With PBE, we obtain for the (110) surface of white tin (Sn) (4.2 Å film) (remark: doubtful) a density of states within about 0.2 eV of the Fermi energy of 0.569 states/eV per atom. With PBE, we obtain for a (010) film of Li2Ga (about 9 Å thick, with Zn for the outermost Li) a density of states within about 0.2 eV of the Fermi energy of 0.425 states/eV per atom. Calculations on Sn₂SiGeO₈ in Immm with revPBE (remark: doubtful: it includes the strain energy of another functional's geometry) yield a formation energy from the elements of -1.6 eV atom⁻¹. Calculations on the orthorhombic YAlO₃ (100) surface (8.0 Å film) with PW91 yield an ionization potential (IP) of 6.3 eV.